First-principles data

AgBrF₃ (P1) was studied in r2SCAN+rVV10, where its hole mass (at 2° from [1−10]) equals 0.84 m_e, its hole mass (at 16° from c) equals 3.5 m_e and its hole mass (at 29° from [11−1]) equals 19 m_e.
Within r2SCAN+U, CaMnF₄ (P4/nbm) is found to have a hole mass (in the ab plane) of 12 m_e and a hole mass (along c) of 12 m_e.
Within r2SCAN+rVV10, InIrF₆ (C2/m) is found to have a hole mass (at 17° from a) of 5.8 m_e, a hole mass (at 17° from the normal to the ab plane) of 18 m_e and a hole mass (along b) of 24 m_e.
Within r2SCAN+U, Na₂Co₂B₁₂O₂₁ (C2/c) is found to have a hole mass (along b) of 24 m_e.
Within r2SCAN+U+rVV10, VIBr₃ (Pmn2₁) is found to have a hole mass (along c) of 2.7 m_e, a hole mass (along b) of 8.3 m_e and a hole mass (along a) of 10 m_e.
SrSnO₃ (R3̄c) was studied in DFT-r2SCAN, where its hole mass (in the ab plane) equals 1.8 m_e and its hole mass (along c) equals 1.9 m_e.
Within DFT-r2SCAN, KCuFeSe₂ (I4̄m2) is found to have a hole mass (in the ab plane) of 4.2 m_e and a hole mass (along c) of 7.4 m_e.
K5NaP2 (P63/mmc) was studied in r2SCAN+rVV10, where its hole mass (in the ab plane) equals 5.9 m_e and its hole mass (along c) equals 4.5 m_e.
Within r2SCAN+rVV10, ordered Sn₀.₅Si₀.₅Se₂ (P4̄2c) is found to have a hole mass (in the ab plane) of 3.1 m_e and a hole mass (along c) of 1.9 m_e.
Within DFT-r2SCAN, AEL-type AlPO₄ is found to have a hole mass (along c) of 1.8 m_e.
C₁₃H₁₈Cl₂FeN₄O (P1) was studied in r2SCAN+rVV10, where its hole mass (at 5° from [011]) equals 33 m_e.
PbGa₂UBr₈ (P2/m) was studied in r2SCAN+U, where its hole mass (at 5° from c) equals 1.0 m_e, its hole mass (at 5° from the normal to the bc plane) equals 2.6 m_e and its hole mass (along b) equals 23 m_e.
Within r2SCAN+U+rVV10, Rb₂CaMnBr₆ (R3̄) is found to have a hole mass (in the ab plane) of 19 m_e and a hole mass (along c) of 9.0 m_e.
Ca₃Th₂ZrP₆ (C2/m) was studied in DFT-r2SCAN, where its hole mass (along a) equals 0.40 m_e, its hole mass (along b) equals 0.40 m_e and its hole mass (normal to the ab plane) equals 0.70 m_e.
Ca₂Fe₂O₅ (Pbam) was studied in r2SCAN+U, where its hole mass (along c) equals 0.79 m_e, its hole mass (along b) equals 14 m_e and its hole mass (along a) equals 17 m_e.
Ac2H2TeSe (P-3m1) was studied in DFT-r2SCAN, where its hole mass (in the ab plane) equals 1.7 m_e and its hole mass (along c) equals 22 m_e.